Computed values

[DFT-r2SCAN] Sc2TeSe (space group P-6m2), (11-20) surface, 5.8 Å film: surface energy = 0.8 J/m2
[r2SCAN+SOC] Cr3Si-type Mo₃Si, bismuth atom occupying a molybdenum lattice site (Bi_Mo), 1 in every 24 substituted: density of states within about 0.4 eV of the Fermi level = 0.503 states/eV per atom
[optB86b-vdW] V3Cr2 (space group I4/mmm), (001) surface, 14.5 Å film: work function = 4.2 eV
[DFT-HSE06] InCrO2 (space group R-3m), (11-20) surface, 6.0 Å film (remark: doubtful: it includes the strain energy of another functional's geometry): surface energy = 1.6 J/m2